Computed values

- amorphous In-Ga-Zn oxide (In:Ga:Zn = 2:2:1), In atom (bonded to 6 O; 3.41 Å from the defect) at interstitial H (charge +1; as a hydroxyl; nearest metals Ga at 2.3 Å, Ga at 2.5 Å, Ga at 2.5 Å, In at 2.6 Å and Zn at 3.0 Å): HSE06 on r²SCAN geometries (remark: such values missed their lab check, which had only other elements; a learned potential made the glass) QCC C_Q for In-115 162 MHz
- glassy InGaZnO$_4$, In atom (neighbours O at 1.99, 2.04, 2.06 and 2.14 Å; nearest metal Zn at 3.09 Å; 2.47 Å from the defect) at an O vacancy (charge +2; the missing O was bonded to 2 In and 1 Ga; nearest metals In at 2.3 Å, In at 2.5 Å, Ga at 3.0 Å, In at 3.2 Å and Ga at 3.4 Å): HSE06 on r²SCAN geometries (remark: such values missed their lab check, which had only other elements; a learned potential made the glass) QCC C_Q for In-115 346 MHz, η (EFG) 0.69
- amorphous 10:1:1 indium-gallium-zinc oxide, In atom (bonded to 5 O at 2.02 to 2.37 Å), undefected host, quenched structure no. 3: LAK on r²SCAN geometries (remark: such values missed their lab check, which had only other elements; a learned potential made the glass) QCC C_Q for In-115 -332 MHz
- amorphous 4:1:1 indium-gallium-zinc oxide, In atom (bonded to 5 O; to 6 O without the defect; 2.36 Å from the defect) at an O vacancy (charge +2; the missing O was bonded to 3 In and 1 Zn; nearest metals In at 2.4 Å, In at 2.4 Å, In at 2.5 Å, Zn at 2.5 Å and Zn at 3.2 Å): HSE06 on r²SCAN geometries (remark: such values missed their lab check, which had only other elements; a learned potential made the glass) QCC C_Q for In-115 298 MHz
- amorphous In-Ga-Zn oxide (In:Ga:Zn = 2:1:2), In atom (bonded to 5 O; to 6 O without the defect; 3.13 Å from the defect) at an O vacancy (charge +2; the missing O was bonded to 2 Ga and 1 Zn; nearest metals Zn at 2.1 Å, Ga at 2.3 Å, Ga at 2.8 Å, Zn at 3.1 Å and In at 3.1 Å): LAK on r²SCAN geometries (remark: such values missed their lab check, which had only other elements; a learned potential made the glass) QCC C_Q for In-115 -260 MHz
- amorphous 2:1:1 indium-gallium-zinc oxide, In atom (bonded to 5 O; to 6 O without the defect; 2.23 Å from the defect) at an O vacancy (charge +2; the missing O was bonded to 2 In and 2 Ga; nearest metals In at 2.2 Å, In at 2.5 Å, Ga at 2.5 Å, Ga at 2.6 Å and In at 3.0 Å): HSE06 on r²SCAN geometries (remark: such values missed their lab check, which had only other elements; a learned potential made the glass; includes a lasting rearrangement of the glass) QCC C_Q for In-115 269 MHz
- amorphous In-Ga oxide (In:Ga = 3:1), In atom (bonded to 6 O; 3.76 Å from the defect) at an O vacancy (charge 0; the missing O was bonded to 3 In; nearest metals In at 1.7 Å, In at 2.0 Å, In at 2.1 Å, In at 3.7 Å and In at 3.7 Å): DFT-r2SCAN (remark: such values missed their lab check, which had only other elements; a learned potential made the glass; the structure isn't a minimum in HSE06; it may ionize in a larger cell) QCC C_Q for In-115 177 MHz, η (EFG) 0.58
- amorphous InZnO_x (In/Zn = 5/1), In atom (bonded to 6 O at 2.08 to 2.31 Å), undefected host, quenched structure no. 2: r²SCAN with semicore states (remark: such values missed their lab check, which had only other elements; a learned potential made the glass) QCC C_Q for In-115 -305 MHz
- glassy In$_2$O$_3$, In atom (bonded to 5 O; 2.95 Å from the defect) at an O vacancy (charge +2; the missing O was bonded to 4 In; nearest metals In at 2.2 Å, In at 2.5 Å, In at 2.9 Å, In at 3.0 Å and In at 3.6 Å): HSE06 on r²SCAN geometries (remark: such values missed their lab check, which had only other elements; a learned potential made the glass) QCC C_Q for In-115 307 MHz
- amorphous 3:1:1 indium-gallium-zinc oxide, In atom (bonded to 5 O; to 6 O without the defect; 2.64 Å from the defect) at an O vacancy (charge 0; the missing O was bonded to 3 In and 1 Ga; nearest metals In at 2.1 Å, In at 2.1 Å, Ga at 2.2 Å, In at 2.4 Å and In at 2.6 Å): DFT-r2SCAN (remark: such values missed their lab check, which had only other elements; a learned potential made the glass; it may ionize in a larger cell) QCC C_Q for In-115 -142 MHz, η (EFG) 0.82